an O vacancy with added NH near the interface of Al2O3 on GaN(0001), 0.8 Å into the amorphous Al2O3 from interface 1, the Ga face, (0001), of GaN against Al2O3
functional: TASK
remark: one site in one model; one charge is only metastable; the glass itself may hold the carrier; the same calculation in HSE06 missed its lab check
E(+1/0) − E_V, with E_V of GaN: -0.80 eV

an N vacancy near the interface of HfO2 on GaN(0001), 6.2 Å into the GaN from interface 2, the N face, (000-1), of GaN against HfO2, at a site bonded to 4 Ga
functional: HSE06 hybrid DFT
remark: one site in one model; a metastable level; this method missed its lab check
E(+3/+2) − E_V, with E_V of GaN: 0.65 eV
(+3/+2) charge transition level below the CBM of GaN: 2.56 eV
+3/+2 CTL referenced to the VBM of amorphous HfO2: 1.27 eV
trap depth below the conduction band of amorphous HfO2, +3/+2 transition: 4.28 eV
E(+2/+1) − E_V, with E_V of GaN: 0.51 eV
(+2/+1) charge transition level below the CBM of GaN: 2.70 eV

an Al vacancy near the interface of pseudomorphic Al0.25Ga0.75N on GaN(0001), 3.5 Å into the Al0.25Ga0.75N from interface 2, the N face, (000-1), of GaN against Al0.25Ga0.75N, at a site bonded to 4 N
functional: r2SCAN meta-GGA
remark: one site in one model; a metastable level in HSE06; the defect moves or rebonds away from this site; the same calculation in HSE06 missed its lab check
E(+3/+2) − E_V, with E_V of GaN: 0.31 eV

O vacancy with 2 H atoms added near the interface between SiO2 and the polar faces of GaN, depth 1.4 Å in a-SiO2 from interface 2 with the N face (000-1) of GaN
functional: TASK
remark: one site in one model; the passivant doesn't stay bonded at the defect; a nearby site is lower; a lower state of another sort isn't counted; includes a wider rearrangement of the stack; the same calculation in HSE06 missed its lab check
E(+4/+2) − E_V, with E_V of GaN: 0.74 eV